diamond cubic elemental silicon (Fd-3m, no. 227), vanadium in an interstitial position | DD-RSH-CAM (remark: a lower state may be missing; less sure for a partly filled d or f shell; this method missed its lab check) | (2+/+) CTL above the VBM 0.55 eV | (2+/+) CTL below the CBM 0.54 eV
ZrSiO4 (zirconium(IV) silicate) (I4_1/amd, no. 141), Cu_i center | HSE06 hybrid DFT (remark: a lower state may be missing; the carriers may be the host's own; less sure for a partly filled d or f shell; a charge may not be stable; the host's gap may be too narrow; this method missed its lab check) | (3+/2+) CTL above the VBM 0.14 eV | (3+/2+) CTL below the CBM 6.31 eV
anosovite-type tritantalum pentanitride, Cl_i center | DD-RSH-CAM (remark: a lower state may be missing; this method missed its lab check) | (+/-) CTL above the VBM 1.01 eV | (+/-) CTL below the CBM 1.29 eV
4H-carborundum, Al_C center, lowest-energy structure taken separately for each charge | DD-r²SCAN (remark: the same atoms are lower as another defect; its two charges lie on unlike sites or axes; not checked against measurements) | (0/-) CTL above the VBM 2.04 eV | pressure coefficient of ε(0/-1) − EV 10 meV/GPa | ∂(E_CBM − ε(0/-1))/∂P -7 meV/GPa [experimental value: SiC (4H, P63mc): defect level above the valence band = 201 meV (for Al, 298 K, acceptor, cubic site)]
zinc-blende SiGe (F-43m), Zn on Si's site, an ordered alloy, in its lowest form at each charge | r2SCAN meta-GGA (remark: not checked against measurements) | (0/-) CTL above the VBM 0.04 eV | pressure coefficient of ε(0/-1) − EV -2 meV/GPa | ∂(E_CBM − ε(0/-1))/∂P -16 meV/GPa
α-quartz silicon(IV) oxide (P3_221, no. 154), Cd_Si center | r²SCAN with HSE06 band edges + a polaron self-interaction correction (remark: an unsure finite-size correction; the host's gap may be too narrow; the carriers probably lie mostly on the host's atoms) | (-/2-) CTL above the VBM 4.29 eV | (-/2-) CTL below the CBM 3.50 eV
ferroelectric LiNbO3 (R3c), Ni on Li's site | DD-RSH-CAM (remark: less sure for a partly filled d or f shell; this method missed its lab check) | (3+/2+) CTL above the VBM 1.28 eV | (3+/2+) CTL below the CBM 5.01 eV | (2+/+) CTL above the VBM 1.60 eV | (2+/+) CTL below the CBM 4.69 eV
wurtzite ZnO (P6_3mc, no. 186), zinc-site potassium, M_tot = 1 μ_B at q = 0, M_tot = 0 μ_B at q = -1 | DD-r²SCAN | (0/-) CTL above the VBM 0.86 eV | (0/-) CTL below the CBM 2.49 eV
an extra Cu atom in amorphous Si2N2O, mean over cells' lowest sites | HSE06 on r²SCAN geometries (remark: not checked against measurements; a learned potential made the glass; the guest binds to a flaw of the glass in some cells) | (+/-) CTL above the VBM 2.72 eV
HfZrO4 (hafnium zirconate) (Pc, no. 7), Ge_Hf center, atomically ordered alloy, global-minimum geometry for each charge state q | HSE06 hybrid DFT (remark: not checked against measurements) | (0/2-) CTL above the VBM 3.91 eV | pressure coefficient of ε(0/-2) − EV 33 meV/GPa | ∂(E_CBM − ε(0/-2))/∂P -22 meV/GPa
ZnTe (zinc telluride) (F-43m, no. 216), Al_Zn center | HSE06 hybrid DFT (remark: spin-orbit coupling matters here, and is left out; a charge may not be stable; this method missed its lab check) | (+/-) CTL above the VBM 2.24 eV | (+/-) CTL below the CBM 0.08 eV
2H-molybdenum(IV) selenide, N_i center | G₀W₀@r²SCAN + r²SCAN+rVV10 relaxation energies (remark: not converged with the cell's size; a lower state may be missing; not checked against measurements) | (+/0) CTL above the VBM 0.17 eV
ferroelectric LiTaO3 (R3c), W on Li's site | r²SCAN with HSE06 band edges (remark: spin-orbit coupling matters here, and is left out; less sure for a partly filled d or f shell; an unsure finite-size correction; the host's gap is unsure) | (5+/4+) CTL above the VBM 3.16 eV | (5+/4+) CTL below the CBM 2.28 eV
diamond-cubic Ge (Fd-3m), Ir on Ge's site, net spin 0 μB at charge +1 and 1 μB at charge 0 | r2SCAN meta-GGA (remark: this method missed its lab check) | (+/0) CTL above the VBM 0.14 eV | (+/0) CTL below the CBM 0.31 eV
cubic strontium titanium trioxide, Sb_Sr center | DD-RSH-CAM | (3+/+) CTL above the VBM 1.85 eV | (3+/+) CTL below the CBM 2.42 eV
Pb2ZrTiO6 (lead zirconate titanate 50/50) (R3m, no. 160), P_i center | r²SCAN with HSE06 band edges (remark: a lower state may be missing; an unsure finite-size correction; the host's gap is unsure) | (5+/3+) CTL above the VBM 2.00 eV | (5+/3+) CTL below the CBM 1.88 eV
monoclinic HfO2 (P2_1/c, monoclinic), technetium-on-hafnium substitution, M_tot = 2 μ_B at q = -1, M_tot = 1 μ_B at q = -2 | HISS (remark: this method missed its lab check) | (-/2-) CTL above the VBM 5.55 eV | (-/2-) CTL below the CBM 1.03 eV
InGaZnO4 (indium gallium zinc oxide) (P2/m, no. 10), F_i center, cation-ordered structure, total magnetic moment 3 μB for q = +2 and 2 μB for q = +1, metastable configuration at q = +1 | r2SCAN meta-GGA (remark: the same atoms are lower as another defect; one charge would lose its carrier to a band; depends on the cell's size; this method missed its lab check) | (2+/+) CTL above the VBM -0.36 eV | (2+/+) CTL below the CBM 2.15 eV
YAl3N4 (Cm, no. 8), B_N center, ordered alloy, Wyckoff position 2a, neighbors: 2 Al + 2 Y, mean distance 1.99 Å | G₀W₀@r²SCAN + r²SCAN relaxation energies (remark: an unsure finite-size correction; the host's gap may be too narrow; not converged with the cell's size; not checked against measurements) | (5+/4+) CTL above the VBM 0.64 eV | (4+/2+) CTL above the VBM 0.88 eV
α-aluminium trifluoride, H_F center | G₀W₀@r²SCAN + r²SCAN relaxation energies (remark: the host's gap may be too narrow; not converged with the cell's size; not checked against measurements) | (2+/0) CTL above the VBM 6.09 eV
substitutional Cu on the N site (Cu_N) in freestanding monolayer h-BN | rev-vdW-DF2 (remark: such values missed their lab check) | (2+/+) CTL above the VBM -1.35 eV | absolute (+2/+1) transition level (vacuum level = 0) -7.32 eV | (+/0) CTL above the VBM 0.76 eV | absolute (+1/0) transition level (vacuum level = 0) -5.21 eV | (0/-) CTL above the VBM 4.17 eV | absolute (0/-1) transition level (vacuum level = 0) -1.80 eV
C (Fd-3m), Au on C's site, in its lowest form at each charge | HSE06 hybrid DFT (remark: the spin is unsure) | (0/-) CTL above the VBM 3.48 eV | pressure coefficient of ε(0/-1) − EV 3 meV/GPa | ∂(E_CBM − ε(0/-1))/∂P 2 meV/GPa
zinc blende cadmium monosulfide, P_i center | G₀W₀@r²SCAN + r²SCAN relaxation energies (remark: a lower state may be missing; a charge may not be stable; not converged with the cell's size; not checked against measurements) | (2+/+) CTL above the VBM 1.06 eV
oxygen substituting for selenium in a free-standing black-phosphorus-like puckered SnSe monolayer | r²SCAN+rVV10 (remark: such values missed their lab check) | (0/2-) CTL above the VBM 1.48 eV | (0/2-) CTL below the CBM -0.09 eV | absolute (0/-2) transition level (vacuum level = 0) -3.17 eV
anatase titanium(IV) oxide (I4_1/amd, no. 141), Mn_i center | HSE06 hybrid DFT (remark: a lower state may be missing; less sure for a partly filled d or f shell; the host's gap is unsure; this method missed its lab check) | (4+/3+) CTL above the VBM 1.41 eV | (4+/3+) CTL below the CBM 2.27 eV
α-diarsenic triselenide, Ta_i center | G₀W₀@r²SCAN + r²SCAN+rVV10 relaxation energies (remark: a lower state may be missing; spin-orbit coupling matters here, and is left out; less sure for a partly filled d or f shell; not converged with the cell's size; not checked against measurements) | (+/-) CTL above the VBM 1.24 eV
C on Te's site in free-standing monolayer 2H-MoTe2 | r²SCAN+rVV10+SOC (remark: such values missed their lab check) | (0/-) CTL above the VBM 0.84 eV | (0/-) CTL below the CBM 0.20 eV | absolute (0/-1) transition level (vacuum level = 0) -4.11 eV | (-/2-) CTL above the VBM 1.49 eV | (-/2-) CTL below the CBM -0.46 eV | absolute (-1/-2) transition level (vacuum level = 0) -3.45 eV
cristobalite-like GeSe2 (I-42d), interstitial O | G₀W₀@r²SCAN + r²SCAN+rVV10 relaxation energies (remark: a lower state may be missing; the guest may have taken a host atom's site; not converged with the cell's size; not checked against measurements) | (2+/0) CTL above the VBM 0.39 eV
substitutional CO at the Se site in a freestanding InSe monolayer | dielectric-dependent range-separated hybrid r²SCAN (remark: the same atoms are lower as another defect; a charge is only barely stable; such values missed their lab check) | (-/2-) CTL above the VBM 3.14 eV | (-/2-) CTL below the CBM 0.04 eV | absolute (-1/-2) transition level (vacuum level = 0) -3.80 eV
an extra Ru atom in hydrogenated amorphous silicon, with 10% H, mean over cells' lowest sites | r2SCAN meta-GGA (remark: not checked against measurements; a learned potential made the glass; an electronic state is unsure; charge or spin leaves the guest in some cells) | (+/0) CTL above the VBM 0.06 eV
B-diniobium pentoxide, H_i center | DD-RSH-CAM (remark: a lower state may be missing; not checked against measurements) | (+/0) CTL above the VBM 4.12 eV | (+/0) CTL below the CBM 0.84 eV | (0/-) CTL above the VBM 4.67 eV | (0/-) CTL below the CBM 0.30 eV
Si2ON2 (disilicon dinitride oxide) (Cmc2_1, no. 36), Se_N center | HSE06 hybrid DFT (remark: the host's gap may be too narrow; this method missed its lab check) | (+/-) CTL above the VBM 4.24 eV | (+/-) CTL below the CBM 2.36 eV | (-/3-) CTL above the VBM 5.76 eV | (-/3-) CTL below the CBM 0.83 eV